r2SCAN+U gives WCoSr<sub>2</sub>O<sub>6</sub> in P2<sub>1</sub>/c a calculated bandgap of 2.5 eV.
r2SCAN+U gives Ga<sub>2</sub>CaO<sub>4</sub> in Fd-3m a calculated bandgap of 3.5 eV.